Calculated properties

[DD-PBE0 on HSE06 geometries] sinoite (Si2N2O), substitutional C on the N site neighboring substitutional B on the Si site, charge -1, spin 1/2, about C1 symmetry, nucleus: Si with 1 O at 1.64 Å, 2 N at 1.73 to 1.74 Å and 1 C at 1.81 Å, 1.81 Å from the atom with the most spin (remark: the isotropic part lacks core polarization): Si-29 contact hyperfine constant = 41.6 MHz, b(²⁹Si) (A∥ = a + 2b) = -2.04 MHz
[PBEsol on HSE06 geometries] 4H-SiC (space group P63mc), substitutional vanadium on the Si site neighboring substitutional Be on the Si site, 4H polytype, charge -2, spin 1/2, on the hexagonal site of Si and the quasi-cubic site of Si, about Cs symmetry, nucleus: Si with 4 C at 1.85 to 1.89 Å, 2.96 Å from the atom with the most spin, mean of 2 alike (remark: the isotropic part lacks core polarization): Si-29 contact hyperfine constant = -33.5 MHz, b(²⁹Si) (A∥ = a + 2b) = -1.43 MHz
[DD-PBE0 on HSE06 geometries] diamond cubic Si (space group Fd-3m), Au on Si's site next to In on Si's site, charge 0, spin 1, about C3v symmetry, nucleus: Si with 4 Si at 2.35 to 2.36 Å, 7.73 Å from the atom with the most spin, mean of 6 alike (remark: the ground state is unsure; the isotropic part lacks core polarization): Si-29 contact hyperfine constant = -2.65 MHz, b(²⁹Si) (A∥ = a + 2b) = -0.92 MHz